Computed values

calcium titanium lead oxide (CaTiPb<sub>2</sub>O<sub>6</sub>) (F-43m, no. 216), in the unit cell of CaZrPb<sub>2</sub>O<sub>6</sub>; HSEsol+SOC; calculated energy band gap 2.67 eV
lanthanum yttrium gold oxide (La<sub>2</sub>YAu<sub>3</sub>O<sub>6</sub>) (C2/m, no. 12); SevenNet-l3i5 (machine-learned potential); E<sub>f</sub> -2.21 eV/atom
C<sub>16</sub>H<sub>20</sub>S<sub>2</sub> (P-1, no. 2); HSE06+D3(BJ) (remark: doubtful: the cell isn't fully relaxed); CBM effective mass 2.82 mₑ
iridium ruthenium oxide (Ir<sub>3</sub>RuO<sub>8</sub>) (Immm, no. 71), +1% [100] uniaxial strain; hybrid DFT (HSE06); calculated energy band gap 0.00 eV
Cu<sub>2</sub>Al<sub>5</sub> intermetallic (I4/mmm, no. 139); SevenNet-0 (machine-learned potential) (remark: doubtful: it relaxed to a cell whose proportions differ from the given one's by over 8%); volume per atom 15.0 Å³/atom
Y2NiGe6 (Amm2); DFT (r2SCAN); theoretical density 6.494 g/cm3; average nearest-neighbor distance ⟨d<sub>NN</sub>⟩ 2.526 angstrom; length of lattice vector a 4.040 angstrom; cell length b 3.980 angstrom; lattice constant c 21.38 angstrom; mean Ni-site bond distance (CN = 5) 2.327 angstrom
Cd<sub>4</sub>HgTe<sub>2</sub>Se<sub>3</sub> (Cm, no. 8), (100) biaxial strain, ε = +1.5%; hybrid DFT (HSE06); calculated minimum direct band gap 0.475 eV
barium tantalum niobium oxide (Ba<sub>2</sub>TaNbO<sub>6</sub>) (P4/mmm, no. 123); DFT (PBEsol); volume per atom 13.5 Å³/atom